Simulation summary

formula	space group	theory	states at the Fermi level [per eV per atom]
ordered Ba0.5Sr0.5Ga2	P6/mmm	r2SCAN	0.50
Y-Fe-Ru compound Y2Fe3Ru	P63/mmc	r2SCAN	0.72
La-Rh-Ga compound LaRhGa11	C2/m	r2SCAN	0.35
MgCoB	P4/nmm	r2SCAN	0.21
bismuth rhodium iridium oxide (BiRhIrO6)	P42nm	r2SCAN	0.37
V-Rh compound V3Rh5	Amm2	r2SCAN	0.60
Ba2Fe2Si2C	C2/m	r2SCAN	0.51
La2Y4Ge3O2	I4/mmm	r2SCAN	0.44
lanthanum manganese cobalt germanide (LaMnCoGe2)	I-4m2	r2SCAN	0.17
Mn2O3F	C2	r2SCAN+U	0.17
scandium hafnium nitride (ScHf6N8)	Fm-3m	r2SCAN	0.12
magnesium indium germanide (Mg6In5Ge)	P2/m	r2SCAN	0.35
Sc-Ni-Pt compound Sc2NiPt9	P4/mmm	r2SCAN	0.85
scandium nickel phosphide (Sc6NiP2)	P-62m	r2SCAN	0.60
CrRh2Ir	Ama2	r2SCAN	0.92
zirconium indium carbide (Zr3InC)	Cmcm	r2SCAN	0.61